Simulation summary

| Compound | Case | Method | Remark | Result |
|---|---|---|---|---|
| amorphous In-Ga-Zn oxide (In:Ga:Zn = 3:1:1) | Ga atom (bonded to 4 O; 3.30 Å from the defect) at an O vacancy (charge +2; the missing O was bonded to 1 In, 1 Ga and 1 Zn; nearest metals In at 2.1 Å, Ga at 2.1 Å, Zn at 2.4 Å, In at 3.2 Å and Ga at 3.3 Å) | r²SCAN | not checked against measurements; a learned potential made the glass; without the cell's charged background, about 0.2 eV higher per unit of positive charge; with the core hole its sign may differ | Ga 1s binding energy shift in the initial-state approximation, relative to the Ga mean in the pristine film 0.08 eV; initial-state gallium 1s core-electron binding energy minus that of the same atom without the defect 0.08 eV |
| amorphous In-Zn oxide (In:Zn = 1:1) | O atom (bonded to 2 In and 2 Zn; to 1 In and 2 Zn without the defect; 2.65 Å from the defect) at interstitial H (charge -1; as H on metal; nearest metals Zn at 1.6 Å, In at 2.0 Å, In at 2.7 Å, Zn at 2.7 Å and Zn at 2.8 Å) | LAK on r2SCAN geometries | such values missed their lab check; a learned potential made the glass; usually not the lowest form at this charge; includes a lasting rearrangement of the glass | nuclear quadrupole coupling constant C_Q of ¹⁷O 2.46 MHz |
| cubic boron nitride | complex of a missing N atom and an O-on-N substitution, charge +1, spin 1/2, about Cs symmetry, nucleus: N with 4 B at 1.54 to 1.56 Å, 2.54 Å from the atom with the most spin, mean of 2 alike | DD-PBE0 on HSE06 geometries | this charge is never the stable one; the sign means little, as η is near 1 | ¹⁴N nuclear quadrupole coupling constant -0.23 MHz |
| 4H-carborundum | complex of a native C interstitial and a P-on-C substitution, h configuration on the C sublattice, M(q = +1) = 0 μ_B, M(q = 0) = 1 μ_B | DD-r2SCAN | may be a broken-symmetry spin state; it has rearranged away from the named sites | configuration-coordinate difference ΔQ between the q = +1 and q = 0 equilibrium geometries 4.52 amu^½ Å; maximum displacement of any atom between the q = +1 and q = 0 geometries 0.54 angstrom |